First-principles data

Crystal; Symmetry; System; Theory; net magnetic moment of the vacancy supercell relative to the pristine supercell [μB]
MnThU3N8; I4mm; neutral N vacancy; r²SCAN; 2.11
BaPtSi3; I4mm; neutral Ba vacancy; r²SCAN; 0.00